DFT results

Ga5As3Se3 (Pmm2), Te substituting for As (site 1 of 2), 1 in 12 by HSE => calculated widest gap in the density of states around E_F 1.134 eV, calculated energy gap between occupied and unoccupied states 0.000 eV [lab value: undoped Ga2.5As1.5Se1.5 (alloy, sphalerite, F-43m): band gap 1.6 eV (conductivity and Hall vs temperature)]
ordered Si0.5Ge0.375Sn0.125 (C2, monoclinic) by PBE0+SOC => calculated widest gap in the density of states around E_F 0.991 eV, calculated energy gap between occupied and unoccupied states 0.991 eV